Calculated properties

| Formula | Space group | Case | Functional | Remark | Result |
|---|---|---|---|---|---|
| Ti2InAl | P4/mmm | - | GGA-PBEsol | - | volume 17 Å³/atom |
| 1T-NbSe2 | - | +0.75% strain applied along the [1-100] axis | optPBE-vdW | without LO-TO splitting | top optical phonon 293 cm-1 |
| KNa2TlBr2Cl2 | P2/m | - | LDA (VWN) | - | calculated band gap 3.4 eV |
| tetragonal HgP2Sr2 | I4/mmm | - | r²SCAN | - | hole mass (harmonic mean over directions) 0.414 m_e |
| hexagonal BrCaHO | P6_3mc | - | PET-OMAD-S (machine-learned potential) | - | volume 17 Å³/atom |
| orthorhombic MoW2 | Fmmm | - | GGA-PBEsol | - | density of states within about 0.2 eV of the Fermi level 0.513 states/eV per atom; mean Fermi velocity 7.635 10⁵ m/s; Drude plasma energy (mean over directions) 7.847 eV; resistivity times mean free path, ρλ (mean over directions) 7.405 10⁻¹⁶ Ω m² |
| orthorhombic Al6AsP5 | C222 | uniaxial strain ∥ [010]: +2.4%, transverse dimensions constant | BEEF-vdW | - | calculated band gap 1.7 eV |
| triclinic Ag2In2Se3Te3Zn2 | P1 | - | HSE | - | calculated band gap 0.8 eV |
| monoclinic CdFI2Tl | P2_1/m | - | rVV10 | - | density 6.258 g/cm³; mean distance to the nearest neighbour 2.626 Å; lattice constant a 8.154 Å; lattice constant b 4.359 Å; lattice constant c 9.167 Å; β of the conventional cell 106.2 ° |
| triclinic AlAsGaIn2Sb3 | P1 | - | HISS | - | hole mass (harmonic mean over directions) 0.145 m_e; shear modulus (Hill average) 33.64 GPa; Young's modulus (Hill average) 84.53 GPa; highest zone-centre vibration of the computed cell 339.2 cm⁻¹; energy of mixing from In3AlSb3As and Ga3AlSb3As in the Cm structure 2.706 meV/atom; Poisson's ratio (Hill average) 0.257 |
| SnGe9Si2 | P3m1 | - | HSE | - | calculated band gap 0.0 eV |
| cubic AlPt3 | Pm-3m | biaxial ε∥ = +1.6%, (110) plane | r²SCAN | without LO-TO splitting | top optical phonon 209 cm-1 |